Computed values

According to r2SCAN on HSE06 geometries, the La_Hf-V_O associate in monoclinic HfO₂ (P2₁/c) (charge -2, spin 1/2, on the O site with 3 Hf at a mean 2.08 Å, about C1 symmetry, nucleus: La with 7 O at 2.25 to 3.15 Å, part of the defect, 3.49 Å from the atom with the most spin) has a spin density integrated over the atom's Voronoi cell of 0.024 electrons.

According to r2SCAN ΔSCF on HSE06 geometries, a Zr atom (bonded to 7 O at 2.09 to 2.32 Å; 3.8 Å from the defect's centre; 3.6 Å into the orthorhombic Hf0.5Zr0.5O2 from the interface) at interstitial H (charge +1; 2.2 Å into the orthorhombic Hf0.5Zr0.5O2 from the interface) in a stack of layer of (100)-oriented o-Hf₀.₅Zr₀.₅O₂ with an amorphous SiO₂ underlayer (remark: atoms' shifts narrowly missed their lab check; one small model of the interface; the alloy is an ordered stand-in) has a Zr 3d binding energy shift with respect to the same atom without the defect of 0.25 eV.

At the ωB97M-V//ωB97X-D3(BJ) level, gaseous W(iPr)Cl4 (name: tetrachloro(isopropyl)tungsten) (remark: not checked against measurements) shows an EA_adiab of 3.06 eV.

At the RPBE on rescaled r2SCAN geometries level, an isolated 0.73 nm thick (111) slab of cubic Mo (Im3̄m) (8 atomic planes, ordered array of 5.8 H adatoms per nm² on the upper surface) (remark: this method missed its lab check on elements' work functions) shows an electron work function W, mean of the top and bottom sides of 3.90 eV.

According to HISS + transition-state theory with r2SCAN prefactors, V_O in a-In-Ga-O (In:Ga = 1:5) (180-atom supercell, sample 4) (remark: a learned potential made the glass; not checked against measurements; corrected for the glass's own relaxation) has an activation energy of the defect diffusion coefficient, charge +2, 100–400 °C of 1.44 eV and a base-10 logarithm of the diffusivity prefactor D_0 in cm²/s in the +2 charge state, 100–400 °C of -0.6.

At the HSE06 on r2SCAN+rVV10 geometries level, substitutional Sc on the Al site with a paired N vacancy at the 180° domain boundary on the (213̄0) plane in wurtzite AlN (IDB*, kink density 1 per 2.5 cells, wall displacement via kink migration, defect charge state q = +1, located at (0.333, 0.667, 0) and (0.333, 0.667, -0.5) in the non-polar reference (parent) cell, wall coverage one per 82 Å²) (remark: not checked against measurements; uncorrected for its images' field, which can attract the wall) shows an E_bind (defect–wall, positive when attractive) of 0.268 eV and a magnitude of the defect energy difference between the two domains of 0.199 eV.

According to PBEsol, the Oᵢ defect in cubic PtAl₂ (Fm3̄m) (remark: not checked against measurements) has a formation energy above that of the most favorable O site, at the Pt-rich extreme where the formation energy of a native defect falls to zero of 0.24 eV, a formation energy above that of the most favorable O site, at the Al-rich extreme where the formation energy of a native defect falls to zero of 1.43 eV and a ΔE_f relative to the most stable O site (midpoint chemical potentials) of 0.84 eV.

According to r2SCAN, an O atom (bonded to 1 In and 3 Zn; 2.47 Å from the defect) at interstitial H (charge +1; as a hydroxyl; nearest metals Zn at 2.4 Å, Zn at 2.5 Å, Zn at 2.5 Å, Zn at 2.6 Å and Zn at 2.7 Å) in In-Zn-O in the amorphous phase (In:Zn at. ratio 1:5) (remark: not checked against measurements; a learned potential made the glass; includes a lasting rearrangement of the glass; without the cell's charged background, about 0.2 eV higher per unit of positive charge; with the core hole its sign may differ) has an initial-state chemical shift of the O 1s binding energy from its mean in the defect-free film of 0.35 eV and an initial-state oxygen 1s core-electron binding energy minus that of the same atom without the defect of 0.03 eV.